Calculated properties

PBEsol predicts that tetragonal (P42/nmc) Hf0.5Zr0.5O2 with Tm on 18.8% of the cation sites and compensating vacancies on 4.69% of the O sites (stress-free, one quasi-random Hf13Zr13Tm6O61 cell) (remark: the same calculation in r2SCAN+rVV10 missed its lab check; nearer to cubic than to tetragonal) has an average low-frequency dielectric constant at constant strain of 36.4, a smallest principal component of the clamped static dielectric tensor of 29.3, an intermediate principal value of the clamped static dielectric tensor of 34.0 and an ε_max^S (static, largest principal value) of 46.0.